Compound; Case; Functional; Remark; Bader charge on Ru in the ground state [e]; Bader charge on Ru in the core-hole state, including the charge of the hole [e]
O(2×2)/Ru(0001) surface with hcp-site O at 1/4 ML coverage; "surface Ru atom (bonded to O and 9 Ru, and to C of the adsorbate; 1.1 Å below the adsorbate-free surface's top heavy atom) beside reacted CF2 (split into CF (on Ru) and F (on Ru)), coverage 0.99 per nm²"; r2SCAN on r2SCAN+rVV10 geometries; other products may be lower; 0.33; -0.01